1. InGa2BN4 in Cm, at 5 GPa: PBE+D3(BJ) volume per atom 10.7 Å3/atom
2. SnGeTe2 in R-3m, +3.6% biaxial strain in the (0001) plane: MACE-MPA-0 (machine-learned potential) (remark: without LO-TO splitting) ω_max(Γ) 130 cm-1